Simulation summary

| Compound | System | Method | Remark | Band position (harmonic approximation) [cm-1] |
|---|---|---|---|---|
| α-cristobalite SiO2(101) surface with 4.9 single silanol groups per nm² | loss peak (mostly the umbrella of CH3 bonded to Si) in the infrared difference spectrum (after less before, reacting groups only, field normal to the surface, 20 cm-1 line width) of the step O-SiMe3* + ZnEt2 → O-ZnEt* + SiMe3Et (earlier: SiMe3(NMe2) binds at O-H and loses NMe2 as HNMe2), lateral cell size 1.6 nm² | r2SCAN+rVV10 | such values missed their lab check in r2SCAN+rVV10; the product may have lower forms | 1274 |